Formula, Case, Functional, Remark, Enthalpy relative to the separated reactants at 298 K [kJ/mol]
an intermediate of the gas-phase ligand exchange Ni(acac)2 + AlH3 → NiH(acac) + AlH2(acac), "triplet, with both the old and the new bonds; acac: acetylacetonate", PBE0-D3(BJ)//ωB97X-D3(BJ), not checked against measurements; a ground state's spin is unsure, -150.1
the product complex of the gas-phase reaction SiCl(CH3)3 + Si(OH)3(Si(OH)3) → Si(CH3)3(Si(OH)3) + SiCl(OH)3, "singlet; second reactant: a molecular model of an oxygen vacancy, which is an Si-Si bond; surface modeled: silica", ωB97M-V//ωB97X-D3(BJ), not checked against measurements, -38.8
reactant complex of the gas-phase protolysis WH2Cp2 + HCOOH → WH2(HCOO)Cp + CpH, singlet spin state, PW6B95-D3(BJ)//ωB97X-D3(BJ), not checked against measurements, -38.7
reactant complex of the gas-phase oxidative addition Rh(acac)(CO) + N2H4 → Rh(acac)(NH2)2(CO), singlet; acac: acetylacetonate, PW6B95-D3(BJ)//ωB97X-D3(BJ), not checked against measurements, -159.5
gas-phase complex formed between AlF3 and HN(CH3)2 before protolysis releases HF and leaves Al(N(CH3)2)F2, singlet spin state, r2SCAN-D4//ωB97X-D3(BJ), not checked against measurements, -191.6
post-reaction complex for the gas-phase ligand metathesis Pt(CH2CHCH2)2 + Al(CH3)3 → Pt(CH2CHCH2)(CH3) + Al(CH2CHCH2)(CH3)2, singlet spin state, PBE0-D3(BJ)//ωB97X-D3(BJ), not checked against measurements, -62.5
the product complex of the gas-phase ligand exchange MoO2F2 + Zn(C2H5)2 → MoO2(C2H5)F + Zn(C2H5)F, singlet, ωB97M-V//ωB97X-D3(BJ), not checked against measurements, -92.7
encounter complex for gas-phase conversion of BCl3 and SiH3N(CH3)2 into BCl2N(CH3)2 and SiH3Cl by ligand exchange, singlet spin state, r2SCAN-D4//ωB97X-D3(BJ), not checked against measurements, -94.3
post-reaction complex for the gas-phase ligand metathesis HfI4 + Al(CH3)3 → Hf(CH3)I3 + Al(CH3)2I, singlet spin state, PBE0-D3(BJ)//ωB97X-D3(BJ), not checked against measurements, -63.3
post-reaction complex for the gas-phase ligand metathesis Rh(CH2CHCH2)3 + SiCl4 → Rh(CH2CHCH2)2Cl + SiCl3CH2CHCH2, singlet spin state, ωB97M-V//ωB97X-D3(BJ), not checked against measurements, -35.8
intermediate in the gas-phase exchange of ligands between AlCl3 and Al(C2H5)3 to give Al(C2H5)Cl2 and Al(C2H5)2Cl, "singlet, both breaking and forming bonds present", PBE0-D3(BJ)//ωB97X-D3(BJ), not checked against measurements, -131.4
the reactant complex of the gas-phase reaction Si(CH3)3(N(CH3)2) + Si(OH)(OSiH3)3 → Si(CH3)3(OSi(OSiH3)3) + HN(CH3)2, singlet; second reactant: a molecular model of a lone silanol; surface modeled: silica, r2SCAN-D4//ωB97X-D3(BJ), not checked against measurements, -53.9
reactant complex of the gas-phase protolysis MoOCl4 + HN(CH3)2 → MoO(N(CH3)2)Cl3 + HCl, singlet spin state, r2SCAN-D4//ωB97X-D3(BJ), not checked against measurements, -88.9
the reactant complex of the gas-phase reaction HfCl4 + Si(OCH3)(OSiH3)3 → Hf(CH3O)Cl3 + SiCl(OSiH3)3, singlet; second reactant: a molecular model of a methoxy group; surface modeled: silica, ωB97M-V//ωB97X-D3(BJ), not checked against measurements, -104.1
the product complex of the gas-phase reaction Si(OCH3)3(CH2CH2CH3) + Si(O)(OSiH3)3 → Si(OCH3)3(CHCH2CH3) + Si(OH)(OSiH3)3, "doublet; second reactant: a molecular model of a non-bridging oxygen, which is an Si-O radical; surface modeled: silica", ωB97M-V//ωB97X-D3(BJ), not checked against measurements, -152.2
intermediate of the gas-phase oxidative addition Ru(acac)2(CO) + H2 → RuH2(acac)2(CO), "singlet, with both the old and the new bonds; acac: acetylacetonate", r2SCAN-D4//ωB97X-D3(BJ), not checked against measurements, -58.0
reactant complex of the gas-phase ligand exchange Ir(acac)(CO)2 + Al(C2H5)3 → Ir(C2H5)(CO)2 + Al(C2H5)2(acac), singlet; acac: acetylacetonate, ωB97M-V//ωB97X-D3(BJ), not checked against measurements, -60.4
intermediate of the gas-phase ligand exchange Ru(dmpd)2 + Al(CH3)3 → Ru(dmpd)(CH3) + Al(dmpd)(CH3)2, "singlet, with both the old and the new bonds; dmpd: 2,4-dimethylpentadienyl", ωB97M-V//ωB97X-D3(BJ), not checked against measurements, -28.7
reactant complex of the gas-phase insertion NbH3Cp2 + SiH2 → NbH2(SiH3)Cp2, singlet spin state, ωB97M-V//ωB97X-D3(BJ), not checked against measurements, -100.2
reactant complex of the gas-phase abstraction Ru(PhEt)(chd) + H → Ru(cyclo[CH2CHCHCHCHCH])(PhEt) + H2, "doublet; PhEt: ethylbenzene, chd: 1,3-cyclohexadiene", PW6B95-D3(BJ)//ωB97X-D3(BJ), not checked against measurements, -76.2
reactant complex of the gas-phase reaction CoCp(CO) + SiH(OSiH3)3 → CoH(Si(OSiH3)3)Cp(CO), triplet; second reactant: a molecular model of a hydride; surface modeled: silica, ωB97M-V//ωB97X-D3(BJ), not checked against measurements, -43.7
intermediate of the gas-phase ligand exchange Mo(CH2CHCH2)Cp(CO)2 + AlCl3 → MoCpCl(CO)2 + Al(CH2CHCH2)Cl2, "singlet, both breaking and forming bonds present", ωB97M-V//ωB97X-D3(BJ), not checked against measurements, -45.5
pre-reactive complex for MoCl5 + Si(NH2)(OSiH3)3 → Mo(NHSi(OSiH3)3)Cl4 + HCl (gas phase), doublet; second reactant: a molecular model of an amino group on oxide; surface modeled: silicon oxynitride, PW6B95-D3(BJ)//ωB97X-D3(BJ), not checked against measurements, -109.0
reactant complex (RC) for WCl5 + SiH(NH2)3 → WHCl4 + SiCl(NH2)3 in the gas phase, doublet; second reactant: a molecular model of a hydride on nitride; surface modeled: silicon nitride, r2SCAN-D4//ωB97X-D3(BJ), not checked against measurements; strong spin-orbit coupling is left out, -112.3
an intermediate of the gas-phase ligand exchange AlF3 + Al(CH3)3 → Al(CH3)F2 + Al(CH3)2F, "singlet, with both the old and the new bonds", r2SCAN-D4//ωB97X-D3(BJ), not checked against measurements, -172.5
post-reaction complex for the gas-phase ligand metathesis Co(CH2CHCH2)(CO)3 + Zn(C2H5)2 → Co(C2H5)(CO)3 + Zn(CH2CHCH2)(C2H5), singlet spin state, ωB97M-V//ωB97X-D3(BJ) (ωB97X-V for some structures), not checked against measurements, 25.2
product complex of the gas-phase protolysis Rh(Me-amd)(CO)2 + HI → RhI(CO)2 + HMe-amd, "singlet; HMe-amd: N,N'-dimethylacetamidine, Me-amd: N,N'-dimethylacetamidinate", ωB97M-V//ωB97X-D3(BJ), not checked against measurements, -167.0
the reactant complex of the gas-phase protolysis WCl5 + CH3OH → W(CH3O)Cl4 + HCl, doublet, r2SCAN-D4//ωB97X-D3(BJ), not checked against measurements; strong spin-orbit coupling is left out, -80.2
reactant complex of the gas-phase oxidative addition Ir(acac)(CO) + SiH2Cl2 → Ir(SiH2Cl)(acac)Cl(CO), singlet; acac: acetylacetonate, r2SCAN-D4//ωB97X-D3(BJ), not checked against measurements, -102.6
the reactant complex of the gas-phase reaction WCl5 + Si(OH)2(OSiH3)2 → W(OSi(OH)(OSiH3)2)Cl4 + HCl, doublet; second reactant: a molecular model of a geminal silanol; surface modeled: silica, PBE0-D3(BJ)//ωB97X-D3(BJ), not checked against measurements; strong spin-orbit coupling is left out, -83.6
encounter complex for gas-phase conversion of Al(CH3)2Cl and AlH(CH3)2 into AlH(CH3)Cl and Al(CH3)3 by ligand exchange, singlet spin state, PW6B95-D3(BJ)//ωB97X-D3(BJ), not checked against measurements, -141.8
reactant complex of the gas-phase oxidative addition Ir(acac)(CO) + CH3CH2I → Ir(C2H5)(acac)I(CO), singlet; acac: acetylacetonate, r2SCAN-D4//ωB97X-D3(BJ), not checked against measurements, -150.1